crystal	space group	system	method	remark	enthalpy of formation [eV per atom]	measured
ordered Cd₀.₅Mg₀.₅Te	P4̄m2, No. 115	-	PET-OMAD-S (machine-learned potential)	-	-0.60	-
Si₁₅C	Amm2, No. 38	-	GGA-PBEsol	doubtful: it includes the strain energy of another functional's geometry	0.09	-
Pb₂ScNbO₆	P4/mmm, No. 123	-	r2SCAN meta-GGA	-	-2.52	-
GaP	P6₃/mmc, No. 194	-	PET-MAD-S 1.6 (machine-learned potential)	-	0.01	GaP (zincblende, F-43m): formation enthalpy -102.5 kJ/mol (300 K)
Y₄O₄SeTe	C2/m, No. 12	-	LAK	doubtful: it includes the strain energy of another functional's geometry	-3.27	-
PbGe₉	Imm2, No. 44	-	GGA-PBE	-	0.08	-
ordered In₀.₅Ga₀.₅Se	-	nanosheet	PBE+D3(BJ)	doubtful: it includes the strain energy of another functional's geometry	-0.42	-
Sn3Si3N8	C2	-	SevenNet-0 (machine-learned potential)	-	-0.34	-
Si5Ge7N16	P1	-	GGA-PBEsol	doubtful: it includes the strain energy of another functional's geometry	-0.64	-
Sn₇Si₅	C2, No. 5	-	GGA-PBE	doubtful: it includes the strain energy of another functional's geometry	0.15	-
VNb2TaO8	P2/m	-	GGA-PBEsol	-	-2.71	-
Si₂CSn	Pmm2, No. 25	-	GGA-PBE	-	0.45	-
TiAlSc₂O₆	R32, No. 155	-	MACE-MPA-0 (machine-learned potential)	-	-3.16	-
NiSi2	I4/mmm	-	r2SCAN meta-GGA	-	0.11	NiSi2 (Fm-3m): formation enthalpy -94.5 kJ/mol (298 K)
WMoSSe₃	-	nanosheet	PET-OMat-S (machine-learned potential)	-	-0.68	-
AlW₃	Fm3̄m, No. 225	-	DFT-LDA	-	0.15	-
SbGaP2	P3m1	-	PET-MAD-S 1.6 (machine-learned potential)	doubtful: it relaxed to a cell whose proportions differ from the given one's by over 8%	-0.04	-
KScTi₂O₆	Amm2, No. 38	-	GGA-PBE	-	-2.90	-
InGaAlP₃	Cm, No. 8	-	WC	doubtful: it includes the strain energy of another functional's geometry	-0.40	-
SrPbZrNbO₆	I4̄, No. 82	-	MACE-MPA-0 (machine-learned potential)	-	-2.74	-
FeCoO₂	P2/m, No. 10	-	GGA-PBEsol	-	-0.85	-
CdIn₂S₄	Ama2, No. 40	-	r2SCAN meta-GGA	-	-0.75	-
K₂TaNbO₆	Amm2, No. 38	-	r2SCAN meta-GGA	-	-2.89	-
SnGeSTe	R3m, No. 160	-	WC	-	-0.27	-